DFT results

| Compound | Space group | System | Theory | Magnetic moment [μB/atom] |
|---|---|---|---|---|
| CsCl-type CoHf | - | - | PBE | 0.5 |
| RuNbO4 | Cmmm | on the lattice of VNbO4 | PBEsol | 0.1 |
| trigonal CoMnLi14O9 | No. 143 | - | r²SCAN | 0.3 |
| hexagonal Sn2Fe3V3 | No. 187 | uniaxial ε_[0001] = +4.5%, ε_⊥ = 0 | PBE | 0.8 |
| orthorhombic Fe2Li2F7 | No. 44 | - | PBE+U | 0.1 |
| ScNiSi3 | Cmmm | - | PBE | 0.0 |
| trigonal WVSSe3 | No. 156 | - | rev-vdW-DF2 | 0.1 |
| CoVN2 | R-3m | - | PBE | 0.4 |